Computed values

Crystal; Symmetry; System; measured; Functional; Remark; Result
MgCdC2N4; No. 166; at the lattice parameters of MgZnC2N4; -; DD-r2SCANH; -; calculated direct band gap 5.571 eV
SnPb2O4; No. 26; -; -; HSE06; -; calculated direct band gap 1.288 eV
thiourea (CH4N2S); No. 62; uniaxially strained by +2.4% along [001]; -; HSE06+D3; -; calculated direct band gap 4.699 eV
C5H8O3S2; P21/c; at 2 GPa; -; r2SCAN; -; calculated direct band gap 3.175 eV
In2SSe2; No. 160; at the lattice parameters of Sb2SSe2; -; rVV10; doubtful: the gap is so narrow that the bands may be crossed or inverted; calculated direct band gap 0.402 eV
RbZnInCl6; No. 149; -; -; evGW0@r2SCAN; -; calculated direct band gap 6.930 eV
Sn2TeSe6; No. 162; -; -; M08-HX; -; calculated direct band gap 3.608 eV
Cs2NaLi2Br5; No. 1; uniaxially strained by +1.5% along [100]; -; HSE06; doubtful: the cell's symmetry or starting geometry may have kept it from a lower structure; calculated direct band gap 5.393 eV
Ag3GeF7; No. 160; uniaxially strained by +3% along [11-20]; -; RS-DDH; -; calculated direct band gap 3.554 eV
Cs2Ca2PAs; No. 99; -; -; HSE06; -; "calculated direct band gap 2.491 eV; G_H 12.13 GPa; VRH Young's modulus 30.79 GPa; elastic stiffness constant C11 48.85 GPa; elastic stiffness constant C12 7.08 GPa; elastic stiffness constant C13 14.22 GPa"
C16H12N8Te2; No. 2; -; -; PBE0+SOC; -; calculated direct band gap 3.401 eV
C16H6F4N2O2; No. 14; under an applied pressure of 4 GPa; -; r2SCAN+D3(BJ)-ATM; -; calculated direct band gap 1.093 eV
chalcopyrite-type CuPN2; -; under biaxial strain of +1.6% in the (100) plane; -; HSE06; -; "calculated direct band gap 3.748 eV; energy difference ΔE with respect to the unstrained lattice 5.213 meV/atom; mean in-plane stress σ_∥ (positive = tensile) 5.617 GPa"
K3SeO4F; I4/mcm; +1.5% shear strain between [100] and [001]; -; PBE0@PBE; -; calculated direct band gap 7.072 eV
Cd2GeSiN4; I-4; -; -; TASK; -; calculated direct band gap 2.561 eV
TeSe; No. 1; uniaxially strained by +0.5% along [100]; unstrained Se0.5Te0.5 (alloy, P3121): optical gap = 0.75 eV (approximate, nominal composition, optical absorption); HSE06+D3; doubtful: the step to a band edge, which was taken from another method's bands, may not hold here; calculated direct band gap 1.573 eV